When Cu₃AgCo (R3m) (under biaxial strain of -1% in the (0001) plane) is calculated with DFT (PBEsol), the net magnetization is 0.30 μB/atom.